[DFT-PBE] rock-salt niobium monocarbide (Fm-3m), neutral N_i, 32-atom cell: largest displacement of a host atom = 0.223 Å
[DFT-PBE] Cd5S3Se2 (Cm), neutral S_i, 30-atom cell: largest displacement of a host atom = 1.070 Å
[r²SCAN+rVV10] chromium tribromide (R-3), neutral Br_i, 32-atom cell: largest displacement of a host atom = 1.576 Å
[DFT-PBEsol] YTiGe (P4/nmm), neutral H_i, 24-atom cell: largest displacement of a host atom = 0.076 Å
[r²SCAN+rVV10] 2H-tungsten disulfide, neutral O_i, 24-atom cell: largest displacement of a host atom = 0.112 Å
[DFT-r2SCAN] InGaAs2 (P1), neutral H interstitial, 24-atom cell: largest displacement of a host atom = 0.476 Å
[rev-vdW-DF2] W2Mo2Se5Te3 (Cm), neutral W_i, 24-atom cell: largest displacement of a host atom = 1.168 Å
[DFT-PBE] Ba2LaNbO6 (C2/m), neutral V_O (3-fold site), 30-atom cell: largest displacement of a host atom = 0.112 Å
[PBE+D3(BJ)] InGaSe2 (P-6m2), neutral H interstitial, 32-atom cell: largest displacement of a host atom = 0.509 Å
[DFT-r2SCAN] B2 RuAl (Pm-3m), neutral C interstitial, 32-atom cell: largest displacement of a host atom = 0.429 Å
[DFT-PBE] MgZn5O6 (Cm), neutral Zn_i, 24-atom cell: largest displacement of a host atom = 0.563 Å
[DFT-PBEsol] wurtzite tin carbide (P6_3mc), neutral O_i, 36-atom cell: largest displacement of a host atom = 0.554 Å
[DFT-PBEsol] CaMgZn4As4 (P-1), neutral As_i, 30-atom cell: largest displacement of a host atom = 0.643 Å
[DFT-PBEsol] Ga2NP (P3m1), neutral Cu_i, 36-atom cell: largest displacement of a host atom = 0.536 Å
[DFT-PBEsol] Sn3GeSi2 (P3m1), neutral O_i, 24-atom cell: largest displacement of a host atom = 0.518 Å
[DFT-PBE] L10 NiPt, neutral H_i, 32-atom cell: largest displacement of a host atom = 0.044 Å
[DFT-PBEsol] silicon (R-3m), neutral Cu_i, under -2% of biaxial strain in the (111) plane, 32-atom cell: largest displacement of a host atom = 0.110 Å
[DFT-PBE] Ga2PSb (R3m), neutral Li interstitial, 32-atom cell: largest displacement of a host atom = 0.083 Å
[DFT-PBE] Li2NbBiO6 (R3), neutral Bi interstitial, 40-atom cell: largest displacement of a host atom = 3.321 Å
[DFT-PBE] Mg14HfSn (Amm2), neutral O_i, 32-atom cell: largest displacement of a host atom = 0.099 Å
[DFT-PBE] Ge3Si7 (Cm), neutral F_i, 30-atom cell: largest displacement of a host atom = 0.972 Å
[DFT-PBEsol] low quartz (silica), neutral Li_i, 27-atom cell: largest displacement of a host atom = 0.174 Å
[DFT-PBEsol] In2GaAlO6 (P-6m2), neutral Cu interstitial, 30-atom cell: largest displacement of a host atom = 1.157 Å
[DFT-PBEsol] germanium nitride (P31c), neutral O_i, 28-atom cell: largest displacement of a host atom = 0.229 Å
[DFT-PBEsol] Mg2AsI (P3m1), neutral Mg vacancy (4-fold site), under -0.75% of biaxial strain in the (0001) plane (on the ordered crystal's own axes), 36-atom cell: largest displacement of a host atom = 0.229 Å
[DFT-PBEsol] ditungsten boride (I4/mcm), neutral H_i, 24-atom cell: largest displacement of a host atom = 0.049 Å
[DFT-PBEsol] wurtzite magnesium oxide, neutral Mg_i, 36-atom cell: largest displacement of a host atom = 0.412 Å
[DFT-r2SCAN] cotunnite-type SrH2 (Pnma), neutral Li interstitial, 24-atom cell: largest displacement of a host atom = 0.380 Å
[DFT-PBEsol] Ba3SnS5 (I4/mcm), neutral V_S (6-fold site), 36-atom cell: largest displacement of a host atom = 0.535 Å
[DFT-PBE] C16 Zr2Ni, neutral H_i, 24-atom cell: largest displacement of a host atom = 0.051 Å
[rev-vdW-DF2] GeSb2Se2Te2 (R3m), neutral Te_i, 28-atom cell: largest displacement of a host atom = 1.251 Å
[DFT-PBE] K2TaNbO6 (P4/mmm), neutral K_i, 30-atom cell: largest displacement of a host atom = 0.502 Å